Calculations on Ho-substituted polar orthorhombic Hf0.5Zr0.5O2 with Ho on 6.25% of cation sites and 1.56% of the O sites vacant to compensate it (zero stress, one Hf15Zr15Ho2O63 SQS supercell, coherent switching path through the t-phase) with HSE06 on r2SCAN+rVV10 geometries (remark: 4f levels left out) yield a calculated band gap (at the transition state) of 5.30 eV.
Calculations on one Cd atom on free-standing pristine monolayer GaS with HSE06+rVV10 on r2SCAN+rVV10 geometries (remark: not checked against measurements) yield a barrier to pass through the sheet from where it lands of 2.70 eV.
Calculations on CH3CH(CH3)CH3 on η2-CuAl(001), Al/Cu termination, axes chosen so that b < c < a with detailed balance with unit sticking on optB88-vdW//rev-vdW-DF2 (remark: the same calculation in rev-vdW-DF2 missed its lab check on binding energies) yield a log10 of the desorption rate constant in s⁻¹ (200 °C) of 10.5, a log10 of the desorption rate constant in s⁻¹ (300 °C) of 11.2 and a log10 of the desorption rate constant in s⁻¹ (400 °C) of 11.7.
With r2SCAN meta-GGA, we obtain for an O atom (bonded to 3 In; to 4 In without the defect; 2.44 Å from the defect) at an O vacancy with one H 2.8 Å away (charge -1; as H on metal; the missing O was bonded to 3 In and 1 Ga; the metals nearest to the vacant site are Ga at 1.4 Å, In at 2.0 Å, In at 2.5 Å, In at 3.6 Å and Ga at 3.9 Å) in amorphous mixed oxide of indium, gallium and zinc in the atomic proportions 3:1:1 (remark: not checked against measurements; a learned potential made the glass; metals trap two of the electrons, and in HSE06 such forms are almost never as stable as charge +1; without the cell's charged background, about 0.2 eV higher per unit of positive charge; with the core hole its sign may differ) an initial-state O 1s binding-energy shift (relative to its element's mean in the defect-free film) of -0.67 eV and an initial-state O 1s binding-energy shift (relative to the same atom without the defect) of -0.37 eV.
With HISS + one-dimensional multiphonon theory with HSE06 coupling, we obtain for substitutional Pt on the Ti site (Pt_Ti) in tetragonal strontium titanate (M_tot = 0 μ_B at q = 0, M_tot = 1 μ_B at q = -1) (remark: depends on the cell's size; may include a distortion of the host itself; other routes probably dominate; such values missed their lab check badly, and real capture can be far faster) a direct multiphonon capture cross-section at 300 K (hole capture at charge -1) of 7.9e-24 cm².
With r2SCAN with HSE06 band edges, we obtain for substitutional Sr on the Hf site (Sr_Hf) in t-hafnium oxide (chemical potentials referenced to the elemental phases) (remark: not checked against measurements) a formation energy with Fermi level in mid gap of 3.35 eV and a most stable charge with Fermi level in mid gap of -2 e.
With HISS, we obtain for F on O's site in amorphous In-Zn oxide (In:Zn = 5:1) (at an O site originally bonded to In at 2.04 Å, In at 2.11 Å, In at 2.15 Å) (remark: a learned potential made the glass; not checked against measurements; one site in one model) a Fermi level, counted upwards from the conduction band minimum, at which the ion takes two electrons and parts into a neutral O vacancy and a distant ion (charge +1) of 0.57 eV.
With optB88-vdW//rev-vdW-DF2, we obtain for the dissociation of adsorbed IrH(CO)4 into adsorbed Ir(CO)4 and H on O-precovered Ir(111) (7.8 O atoms per nm²) (lateral cell area: 1.03 nm²) (remark: the same calculation in rev-vdW-DF2 missed its lab check on clean surfaces' barriers; the layer rearranges into a higher form than its reference, and a lower one may exist; the clean surface's value is doubtful) an energy of the transition state less that on the clean surface, both relative to the gas of 2.16 eV.
Calculations on the band of the antisymmetric deformation of CH3 bonded to In and Mo (the lower in wavenumber of 2 such; one mode per cell) at the reacting site after the step InMe3 → InMe2* + Me* on Mo(110) with no preadsorbed species (A_cell = 1.1 nm²) with DFT (PBEsol) (remark: not checked against measurements; the product may have lower forms) yield an infrared intensity (per cell, field normal to the surface) of 0.0 km/mol.
Calculations on Hf0.5Zr0.5O2:Al,H (P21/c monoclinic) with 6.25% cation-site Al and 3.12% anion-site H (no applied stress, one SQS realization with cell contents Hf15Zr15Al2O62H2) with r2SCAN+rVV10 yield a mean Bader charge of Al of 2.59 e, a mean Bader charge of Hf of 2.71 e, a mean Bader charge of Zr of 2.67 e, a mean Bader charge of O of -1.37 e and a mean Bader charge of H of -0.60 e.
With harmonic transition-state theory on RPBE//rev-vdW-DF2, we obtain for the elementary step Al(CH3)3F(ads) + ZrF3(ads) → Al(CH3)2F(ads) + Zr(CH3)F3(ads) on Al-terminated D0_23 ZrAl3(110) (remark: the saddle is only one stage's, and another may be higher; DFT didn't follow the whole path) a log10 of the forward rate constant in s⁻¹ (200 °C, per site at unit coverages) of 8.9, a log10 of the forward rate constant in s⁻¹ (300 °C, per site at unit coverages) of 9.6, a log10 of the forward rate constant in s⁻¹ (400 °C, per site at unit coverages) of 10.2 and a log10 of the backward rate constant in s⁻¹ (300 °C, per site at unit coverages) of 4.8.
Calculations on substitutional Os on the Ti site (Os_Ti) in rutile titanium dioxide (M_tot = 3 μ_B at q = +1, M_tot = 2 μ_B at q = 0) with DD-r2SCAN (remark: depends on the cell's size; the host also self-traps holes; such values missed their lab check) yield an emission width at 0 K (hole capture at charge 0) of 0.52 eV.
Calculations on wurtzite AlN with Ca on 8.33% of the cation sites and Ti on 8.33% of the cation sites ((0001) film at -3% biaxial strain, one quasi-random Al40Ca4Ti4N48 cell, uniform polarization reversal through the layered hexagonal structure) with r2SCAN meta-GGA (remark: the same calculation in r2SCAN+rVV10 missed its lab check; real films switch at far lower fields) yield an intrinsic coercive field from the path's steepest slope (forward) of 48.2 MV/cm and an intrinsic coercive field from the path's steepest slope (backward) of 45.4 MV/cm.
Calculations on an O atom (bonded to 1 In and 3 Zn; 1.68 Å from the defect) at interstitial H (charge +1; as a hydroxyl; nearest metals Zn at 2.3 Å, Zn at 2.3 Å, Zn at 2.6 Å, In at 2.6 Å and In at 2.8 Å) in indium zinc oxide (amorphous, 1 In per 1 Zn) with LAK on r2SCAN geometries (remark: such values missed their lab check; a learned potential made the glass) yield a quadrupole coupling C_Q of ¹⁷O of 1.71 MHz.
Calculations on the encounter complex for gas-phase conversion of GaH(CH3)2 and BH3 into GaH2(CH3) and BH2CH3 by ligand exchange (2S+1 = 1) with ωB97X-D3(BJ) yield an entropy at 298 K and 1 bar relative to the separated reactants of -150.0 J/(mol K), a Ga-B distance (additional bond between the two reactants) of 2.21 Å, a Ga-B Mayer bond order (additional bond between the two reactants) of 0.34, a H-B distance (additional bond between the two reactants) of 1.28 Å, a H-B Mayer bond order (additional bond between the two reactants) of 0.54 and a total Hirshfeld charge on the first reactant's atoms of 0.24 e.
Calculations on the complex formed by substitutional Ca on the Al site and an Al monovacancy (Ca_Al–V_Al) in α-alumina (space group R-3c) (charge-state-specific ground-state geometry) with DD-r2SCAN (remark: the supercell may bias an open shell's anisotropy; not checked against measurements) yield a slope of the formation energy with tensile biaxial strain in the (001) plane (charge -3, Fermi level at the valence band top) of -664 meV/%, a slope of the formation energy with tensile strain under uniaxial stress along [100] (charge -3, Fermi level at the valence band top, minimum over orientations) of -279 meV/% and a slope of the formation energy with tensile strain under uniaxial stress along [100] (charge -3, Fermi level at the valence band top, maximum over orientations) of -171 meV/%.
With ωB97X-D3(BJ), we obtain for gaseous ScEt2(NH2)⁺ (doublet, cation of: amidodiethylscandium) a Hirshfeld charge on the Sc atom of 0.70 e, a least positive Hirshfeld charge on one ethyl ligand of 0.02 e, a most positive Hirshfeld charge on one ethyl ligand of 0.42 e, a Hirshfeld charge on the amido ligand of -0.14 e, a Hirshfeld spin population on the Sc atom of 0.13 and a lowest Hirshfeld spin population on one ethyl ligand of 0.01.
With r2SCAN+rVV10, we obtain for the band of the Si-N stretch of NH2 bonded to Si (one mode per cell) at the reacting site after the step NH3(g) → NH2* + H* (at the two atoms of one dimer (bare Si and bare Si)) on clean Si(001)-2×1 (2.4 nm² cell) (remark: the product may have lower forms) a harmonic wavenumber of 842 cm-1 and a harmonic wavenumber with D in place of H of 796 cm-1.
With G0W0@ωB97X-D3(BJ)//ωB97X-D3(BJ), we obtain for gaseous ZnMe(OSiH3) (name: methyl(siloxo)zinc) (remark: not checked against measurements) a binding energy of occupied level 2 (counted from the highest, with levels of like energy grouped) of 11.3 eV, a binding energy of occupied level 3 (counted from the highest, with levels of like energy grouped) of 13.0 eV, a binding energy of occupied level 4 (counted from the highest, with levels of like energy grouped) of 13.8 eV, a binding energy of occupied level 5 (counted from the highest, with levels of like energy grouped) of 14.2 eV, a binding energy of occupied level 6 (counted from the highest, with levels of like energy grouped) of 16.7 eV and a binding energy of occupied level 7 (counted from the highest, with levels of like energy grouped) of 17.5 eV.
Calculations on an O atom (neighbours Zn at 2.03 Å (which has 5 O), In at 2.09 Å (3 O), In at 2.11 Å (5 O), Zn at 2.14 Å (4 O); 2.93 Å from the defect) at an O vacancy (charge 0; the missing O was bonded to 3 In and 1 Zn; nearest metals In at 1.2 Å, Zn at 2.1 Å, In at 2.3 Å, In at 3.1 Å and In at 3.2 Å) in indium zinc oxide (amorphous, 1 In per 2 Zn) (convolved with a 1 eV broadening function, energies calibrated on the observed peak of ZnO) with r2SCAN with a full core hole (remark: such values missed their lab check; a learned potential made the glass; the structure isn't a minimum in HSE06) yield an onset of the O K-edge absorption (where the cross-section reaches 0.25 Mb) of 531.34 eV, a centroid of the O K-edge absorption (over 528 to 548 eV) of 538.61 eV, a peak energy of the O K-edge absorption (1st of 2 peaks) of 535.7 eV and a peak energy of the O K-edge absorption (2nd of 2 peaks) of 545.0 eV.
Calculations on a gain peak (mostly the antisymmetric deformation of CH3 bonded to Si) in the infrared difference spectrum (after less before, reacting groups only, field normal to the surface, 20 cm-1 line width) of the step SiH3CH3(g) → SiH2CH3* + H* (at the two atoms of one dimer (bare Ge and bare Ge)) on clean Ge(001)-2×1 (2.6 nm² cell) with r2SCAN+rVV10 (remark: not checked against measurements; the product may have lower forms) yield an infrared intensity gained (per cell, as that of one line of the same height) of 4.1 km/mol.
Calculations on Mg,Mo-codoped polar orthorhombic HfO2 (Pca2₁) with 6.25% Mg and 6.25% Mo on the cation sites (no applied stress, one SQS realization with cell contents Hf28Mg2Mo2O64) with r2SCAN+rVV10 yield an effective coordination number of Mg of 6.1, a mean bond length of Mg of 2.135 Å, an effective coordination number of Hf of 6.6, a mean bond length of Hf of 2.124 Å, an effective coordination number of Mo of 6.1 and a mean bond length of Mo of 1.961 Å.
Calculations on Fe diffusion via vacancies in hexagonal WC (tungsten carbide) (space group P-6m2) (W-site species + V_W pair, chemical-potential range cut off by elemental precipitation or spontaneous vacancies, stability against other compounds not imposed) with r2SCAN meta-GGA (remark: this method missed its lab check; diffusion in real samples may be far faster) yield an activation energy of diffusion with equilibrium vacancies (W-rich) of 9.79 eV and an activation energy of diffusion with equilibrium vacancies (C-rich) of 9.32 eV.
With HSE06 on r2SCAN geometries, we obtain for an O atom (bonded to 3 Ga; 3.43 Å from the defect) at an O vacancy (charge +2; the missing O was bonded to 3 Ga; nearest metals Ga at 1.8 Å, Ga at 2.0 Å, Ga at 2.4 Å, Ga at 3.2 Å and Ga at 3.2 Å) in gallium zinc oxide (amorphous, 5 Ga per 1 Zn) (remark: such values missed their lab check; a learned potential made the glass) a quadrupole coupling C_Q of ¹⁷O of 4.52 MHz.
Calculations on an K atom dissolved interstitially in amorphous Ru70Ta30 (starting positions at the largest voids, after relaxation, mean over sites) with r2SCAN meta-GGA (remark: this method missed its lab check; a learned potential made the glass; other atoms move most in some hops; single hops understate the barrier to diffusion) yield a barrier of the easiest single hop of 1.79 eV.
Calculations on In-substituted polar orthorhombic HfO2 with In on 6.25% of cation sites and 1.56% of the O sites vacant to compensate it (film orientation (001), biaxial strain +2%, one Hf30In2O63 SQS, switching path: uniform, via Pbcm, oxygen through the cation planes) with HSE06 on r2SCAN+rVV10 geometries yield a calculated band gap (at the transition state) of 4.79 eV.
Calculations on a Ga atom (bonded to 4 O; 3.65 Å from the defect) at an O vacancy (charge +2; the missing O was bonded to 2 Ga and 1 Zn; nearest metals Ga at 2.3 Å, Zn at 2.3 Å, Ga at 2.4 Å, Ga at 3.1 Å and Ga at 3.4 Å) in amorphous Ga-Zn oxide (Ga:Zn = 2:1) with LAK on r2SCAN geometries (remark: such values missed their lab check; a learned potential made the glass) yield a quadrupole coupling C_Q of ⁷¹Ga of 20.9 MHz.
Calculations on substitutional Mn on the Zr site (Mn_Zr) in ordered Hf0.5Zr0.5O2 (space group Cmmm) with DD-RSH-CAM (remark: the carriers may be the host's own; a charge may not be stable; this method missed its lab check) yield a highest stable charge of 3 e.
Calculations on a (111) BaTiO3/BaZrO3 perovskite SL (alternating 2 and 2 cation layers, stress-free, space group P1, pseudocubic axes with a ≤ b ≤ c) with DFT (PBEsol) (remark: the same calculation in PBEsol on the r2SCAN+rVV10 structure missed its lab check) yield an optical permittivity along a of 5.67, an optical permittivity along b of 5.60 and an optical permittivity along c of 5.59.
With DD-PBE0 + transition-state theory with r2SCAN prefactors, we obtain for oxygen vacancy (V_O) in amorphous indium zinc oxide with In:Zn = 2:1 (per-site values, averaged) (remark: a learned potential made the glass; not checked against measurements; only 7 of 32 sites gave a value; in r2SCAN it would probably ionise first at most sites; a larger cell would probably lower r2SCAN's barrier at most sites) a log10 of the lowest-barrier hop's rate per second (charge 0, the vacancy moves, at 250 °C) of -0.1.
With rev-vdW-DF2//r2SCAN+rVV10, we obtain for the reaction Al* + 3 F* + CH3SH(g) → Al vacancy + AlF2(SCH3)(g) + HF(g) at a top Al atom (originally bonded to 6 F) on 6-fold site of α-AlF3(01-12) (A = 1.92 nm² per surface cell) (remark: r2SCAN+rVV10 missed its lab check on which materials etch) an overall reaction energy per atom removed of 5.51 eV.
Calculations on a parallel bilayer of GaSe-type AlS on GaS in AbbA BccB stacking (stacking listed bottom to top, anions in uppercase, layers strained to a common in-plane lattice constant) with r2SCAN+rVV10 (remark: not checked against measurements) yield an interlayer spacing between the facing atomic planes of 3.231 Å, an electrostatic potential step (vacuum above minus below) of 28.2 mV, an interlayer shear mode of rigid layers of 17.8 cm-1, an interlayer breathing mode of rigid layers of 34.4 cm-1 and an electron transfer from the lower layer to the upper of -0.48 ×10¹² cm⁻².